Crystal; Space group; experimental value; Method; Energy of formation [eV/atom]
Ni2TaGa; Fm-3m; -; r2SCAN; -0.4
CaRe2O8; P-3m1; -; r2SCAN; -2.2
Na₂AgAs; Cmme; -; r2SCAN+rVV10; -0.4
Cr6Sb8O25; P-1; -; r2SCAN+U; -1.9
KSc₅Ir₄Ag₂; P4/mmm; -; r2SCAN; -0.8
Ta9S16; P-3m1; -; r2SCAN+rVV10; -1.2
Ta3Nb2O11ClF; Cmcm; -; r2SCAN+D4; -2.9
MgHgZn2Te4; I-42m; -; r2SCAN+rVV10; -0.5
Cs₂PtZn; P-3m1; -; r2SCAN+rVV10; -0.2
InRe₃N₆; P6₃22; -; r2SCANh; -0.1
Bi2ThO4S; P2/m; -; r2SCAN; -2.2
YRu₂P₂; I4/mmm; -; r2SCAN; -1.1
Ti₂Ta₉S₂; I4/mmm; -; r2SCAN; -0.5
CsTaAs₂; I-42d; -; r2SCAN+rVV10; -0.3
Ru₂Si; P-62m; -; r2SCAN; -0.3
GdCuGe24Si32P5H; P1; -; r2SCAN; 0.0
SrB₂O₃F₂; P31m; -; r2SCAN; -3.2
chalcopyrite-type copper indium telluride; -; formation enthalpy = -107.1 kJ/mol; HSE06+D3; -0.3
alpha-strontium manganite; P6₃/mmc; -; r2SCAN+U; -2.5
Na9Ti3AlAs8; C2; -; PBEsol; -0.5
Ba₂Pb₆La₄V₅S₂₂; P-1; -; r2SCAN+rVV10; -1.5
cadmium sulphide; P6₃/mmc; CdS (hexagonal, P63mc): formation enthalpy = -161.9 kJ/mol; r2SCAN; -0.7
PtSeO₃; C2/m; -; r2SCAN+rVV10; -0.6
NiVO3; Cmcm; -; r2SCAN; -2.0